DFT results

Cd6BeNiCr16S32 (Cm), (11-3) surface by r²SCAN (remark: may be polar) => surface formation energy 0.87 J/m^2
rhombohedral magnesium fluorosilicate (R-3) by derived from diffusion Monte Carlo on cohesion (with LDA's fixed nodes) and from the RPA on formation and cohesion (on r²SCAN's orbitals) => RPA underestimation of the cohesive energy 0.27 eV per atom